orthorhombic Sr<sub>4</sub>AgAuN (Cmcm, No. 63) by r2SCAN => mean imaginary part of the interband dielectric function from 800 to 2500 nm 18
tetragonal V<sub>2</sub>MoFe (P4/mmm, No. 123) by r2SCAN => mean imaginary part of the interband dielectric function from 800 to 2500 nm 40